Simulation summary

O-site vacancy in amorphous quaternary In–Ga–Zn–O, In:Ga:Zn = 1:1:2, EF at the CBM, referenced to ½O₂ by HISS (remark: a learned potential made the glass; not checked against measurements; some of its traps are shallow in r2SCAN, and may ionise in a larger cell) -> formation energy spread (1σ) over sites at charge 0 0.43 eV
Cl_i defect in amorphous In-Zn oxide, cation ratio In:Zn = 1:1, EF at the CBM, referenced to ½Cl₂ by HSE06 (remark: a learned potential made the glass; not checked against measurements) -> formation energy spread (1σ) over sites at charge -1 0.34 eV
O vacancy occupied by two H in amorphous In-Ga-Zn oxide with In:Ga:Zn = 4:2:3, Fermi level at the conduction-band minimum, relative to ½O₂ and ½H₂ by HSE06 (remark: a learned potential made the glass; not checked against measurements) -> formation energy spread (1σ) over sites at charge +2 0.36 eV, formation energy spread (1σ) over sites at charge 0 0.42 eV
substitutional H on an O site in amorphous indium zinc oxide (In/Zn = 1/3), Fermi level at the conduction-band minimum, relative to ½O₂ and ½H₂ by HISS (remark: a learned potential made the glass; not checked against measurements; some of its traps are shallow in r2SCAN, and may ionise in a larger cell) -> formation energy spread (1σ) over sites at charge -1 0.38 eV
H_i defect in amorphous In-Ga oxide, cation ratio In:Ga = 1:2, EF at the CBM, referenced to ½H₂ by DD-PBE0 (remark: a learned potential made the glass; not checked against measurements) -> formation energy spread (1σ) over sites at charge +1 0.29 eV, formation energy standard deviation across sites (charge -1, -1 state restricted to the hydride) 0.29 eV
H interstitial in 5:1:6 (In:Ga:Zn) amorphous In-Ga-Zn oxide, EF at the CBM, referenced to ½H₂ by r²SCAN (remark: a learned potential made the glass; not checked against measurements) -> formation energy spread (1σ) over sites at charge +1 0.17 eV, formation energy standard deviation across sites (charge -1, -1 state restricted to the hydride) 0.29 eV
O interstitial in 1:2:1 (In:Ga:Zn) amorphous In-Ga-Zn oxide, EF at the CBM, referenced to ½O₂ by HSE06 (relaxed in HSE06) (remark: a learned potential made the glass; not checked against measurements, and a related check on crystals missed) -> formation energy spread (1σ) over sites at charge 0 0.22 eV, formation energy spread (1σ) over sites at charge -1 0.31 eV, formation energy spread (1σ) over sites at charge -2 0.37 eV
interstitial H in amorphous Ga-Zn oxide (Ga:Zn = 1:2), Fermi level at the conduction band minimum, against ½H2 by HSE06 (remark: a learned potential made the glass; not checked against measurements) -> formation energy spread (1σ) over sites at charge +1 0.24 eV, formation energy standard deviation across sites (charge -1, -1 state restricted to the hydride) 0.27 eV
substitutional Cl on the O site in amorphous In-Ga-O (In:Ga = 1:1), Fermi level at the conduction-band minimum, relative to ½Cl₂ and ½O₂ by HISS (remark: a learned potential made the glass; not checked against measurements) -> formation energy spread (1σ) over sites at charge +1 0.31 eV
N_O defect in a-In-Ga-Zn-O with a cation ratio of In:Ga:Zn = 3:1:1, Fermi level at the conduction-band minimum, relative to ½N₂ and ½O₂ by HSE06 (remark: a learned potential made the glass; not checked against measurements, and a related check on crystals missed) -> formation energy spread (1σ) over sites at charge +1 0.49 eV, formation energy spread (1σ) over sites at charge -1 0.23 eV
O vacancy occupied by two H in amorphous In-Ga-Zn oxide with In:Ga:Zn = 3:2:1, Fermi level at the conduction-band minimum, relative to ½O₂ and ½H₂ by HSE06 (relaxed in HSE06) (remark: a learned potential made the glass; not checked against measurements) -> formation energy spread (1σ) over sites at charge +2 0.42 eV, formation energy spread (1σ) over sites at charge 0 0.36 eV
O vacancy occupied by two H in amorphous In-Ga-Zn oxide with In:Ga:Zn = 2:1:2, Fermi level at the conduction-band minimum, relative to ½O₂ and ½H₂ by r²SCAN (remark: a learned potential made the glass; not checked against measurements) -> formation energy spread (1σ) over sites at charge +2 0.38 eV, formation energy spread (1σ) over sites at charge 0 0.30 eV
Cl interstitial in 2:1:1 (In:Ga:Zn) amorphous In-Ga-Zn oxide, EF at the CBM, referenced to ½Cl₂ by HSE06 (remark: a learned potential made the glass; not checked against measurements) -> formation energy spread (1σ) over sites at charge -1 0.64 eV
O interstitial in 1:3:6 (In:Ga:Zn) amorphous In-Ga-Zn oxide, EF at the CBM, referenced to ½O₂ by HSE06 (relaxed in HSE06) (remark: a learned potential made the glass; not checked against measurements, and a related check on crystals missed) -> formation energy spread (1σ) over sites at charge 0 0.23 eV, formation energy spread (1σ) over sites at charge -1 0.25 eV, formation energy spread (1σ) over sites at charge -2 0.31 eV
substitutional N on the O site in amorphous In-Zn-O (In:Zn = 2:1), Fermi level at the conduction-band minimum, relative to ½N₂ and ½O₂ by r²SCAN (remark: a learned potential made the glass; not checked against measurements, and a related check on crystals missed) -> formation energy spread (1σ) over sites at charge +1 0.41 eV, formation energy spread (1σ) over sites at charge -1 0.36 eV
H_i defect in amorphous In-Zn oxide, cation ratio In:Zn = 1:2, EF at the CBM, referenced to ½H₂ by HSE06 (remark: a learned potential made the glass; not checked against measurements; some of its traps are shallow in r2SCAN, and may ionise in a larger cell) -> formation energy spread (1σ) over sites at charge -1 0.44 eV, formation energy standard deviation across sites (charge -1, -1 state restricted to the hydride) 0.38 eV
substitutional H on an O site in amorphous indium zinc oxide (In/Zn = 1/5), Fermi level at the conduction-band minimum, relative to ½O₂ and ½H₂ by HISS (remark: a learned potential made the glass; not checked against measurements; some of its traps are shallow in r2SCAN, and may ionise in a larger cell) -> formation energy spread (1σ) over sites at charge -1 0.66 eV
one H substituting for O in amorphous In-Ga-Zn oxide (In:Ga:Zn = 10:1:1), Fermi level at the conduction-band minimum, relative to ½O₂ and ½H₂ by HISS (remark: a learned potential made the glass; not checked against measurements; some of its traps are shallow in r2SCAN, and may ionise in a larger cell) -> formation energy spread (1σ) over sites at charge -1 0.84 eV
substitutional H on an O site (H_O) in low-density amorphous InGaZnO₄ (5.53 g/cm³), Fermi level at the conduction-band minimum, relative to ½O₂ and ½H₂ by DD-PBE0 (remark: a learned potential made the glass; not checked against measurements; some of its traps are shallow in r2SCAN, and may ionise in a larger cell) -> formation energy spread (1σ) over sites at charge -1 0.50 eV
substitutional F on the O site in amorphous In-Ga-O (In:Ga = 3:1), Fermi level at the conduction-band minimum, relative to ½F₂ and ½O₂ by HSE06 (remark: a learned potential made the glass; not checked against measurements; some sites trap no further electrons; some of its traps are shallow in r2SCAN, and may ionise in a larger cell) -> formation energy spread (1σ) over sites at charge -1 0.70 eV
interstitial O in amorphous In-Zn oxide (In:Zn = 5:1), Fermi level at the conduction band minimum, against ½O2 by HSE06 (remark: a learned potential made the glass; not checked against measurements, and a related check on crystals missed) -> formation energy spread (1σ) over sites at charge 0 0.21 eV, formation energy spread (1σ) over sites at charge -2 0.29 eV
F interstitial in 3:1:2 (In:Ga:Zn) amorphous In-Ga-Zn oxide, EF at the CBM, referenced to ½F₂ by HSE06 (relaxed in HSE06) (remark: a learned potential made the glass; not checked against measurements) -> formation energy spread (1σ) over sites at charge -1 0.27 eV
Cl interstitial in 1:4:1 (In:Ga:Zn) amorphous In-Ga-Zn oxide, EF at the CBM, referenced to ½Cl₂ by HISS (remark: a learned potential made the glass; not checked against measurements) -> formation energy spread (1σ) over sites at charge -1 0.44 eV
H interstitial in 2:1:3 (In:Ga:Zn) amorphous In-Ga-Zn oxide, EF at the CBM, referenced to ½H₂ by r²SCAN (remark: a learned potential made the glass; not checked against measurements) -> formation energy spread (1σ) over sites at charge +1 0.19 eV, formation energy standard deviation across sites (charge -1, -1 state restricted to the hydride) 0.32 eV